zircon-type CeO4Si, gap: HSE06, wavelength: 589, thickness: 500 by an independent-particle absorption spectrum (r²SCAN, shifted to HSE06's gap) → calculated height of the onset of absorption above the band gap 0.06 eV, refractive index at 589 nm 2.19, birefringence at 589 nm 0.046
BaCoO2 (No. 152), gap: HSE06, wavelength: 589, thickness: 500 by an independent-particle absorption spectrum (r²SCAN+U, shifted to HSE06's gap) → calculated height of the onset of absorption above the band gap 0.73 eV, refractive index at 589 nm 2.03, birefringence at 589 nm 0.002